| formula | space group | system | expt. | method | remark | result |
|---|---|---|---|---|---|---|
| ThZrTiO6 | Cm | (010) face, slab thickness = 5.8 Å | - | HISS | - | computed band gap 5.9 eV |
| Mg2Y3Au3Zn | Amm2 | (010) face, slab thickness = 19.5 Å | - | PBEsol | - | work function 3.4 eV |
| Sc3Pd12Sb | P4/mmm | neutral Sc-on-Pd antisite (site 4 of 5), 32-atom cell | - | r²SCAN | - | density of states within about 0.4 eV of the Fermi level 0.314 states/eV per atom |
| AlPSiS | - | neutral sulfur antisite on the phosphorus site (S_P) in a sheet, 48 atoms/cell | - | PBEsol | doubtful | net spin moment of the cell 0.475 μB; largest spin moment on one atom 0.005 μB |
| TiNiCu4Al2 | Pmmm | neutral nickel antisite on the titanium site (Ni_Ti), 32 atoms/cell | - | r2SCAN+rVV10 | - | density of states within about 0.4 eV of the Fermi level 0.505 states/eV per atom |
| GeAl2O4 | Ama2 | neutral Al-on-Ge antisite, 42-atom cell | - | LDA | - | computed gap between filled and empty levels 1.186 eV |
| ordered In0.5Ga0.5P | Cm | - | - | PET-MAD-S 1.6 (machine-learned potential) | - | volume 23 Å³/atom |
| Cd3HgZnS5 | R3m | - | - | PET-MAD-S 1.6 (machine-learned potential) | without LO-TO splitting | highest zone-center phonon 327 cm-1 |
| PtCoO2 | R-3m | niobium dopant on a cobalt site (Nb_Co), on 1 of 7 sublattice sites | - | BEEF-vdW | doubtful | density of states within about 0.4 eV of the Fermi level 0.469 states/eV per atom; spin polarisation near the Fermi level 24.32 %; net spin moment of the cell 1.841 μB |
| silver(II) fluoride (AgF2) | Pbcn | - | AgF2 (Pbca): formation enthalpy = -370 kJ/mol (298 K) | HSE06 | doubtful: it includes the strain energy of another functional's geometry | formation energy -1.0 eV/atom |
| MgSc2Pd3 | P4/mmm | (101) face, slab thickness = 9.3 Å | - | BLYP | - | density of states within about 0.2 eV of the Fermi level 0.597 states/eV per atom |
| CrZn4 | I4/m | (110) face, slab thickness = 8.4 Å | - | HSE06 | - | work function 4.0 eV |
| NbSe2IBr | P-1 | - | - | rVV10 | - | bulk modulus 27 GPa |
| CuInSn | R-3m | - | - | PBEsol | - | lowest optical phonon at the zone centre (negative if imaginary) 57.12 cm⁻¹ |
| YHOS | P2_1/m | magnesium dopant on an yttrium site (Mg_Y), on 1 of 8 sublattice sites | - | GAM | doubtful: it includes the strain energy of another functional's geometry | substitution energy 4.1 eV |
| Fr3OI | P63/mmc | - | - | PBEsol | - | volume 41 Å³/atom |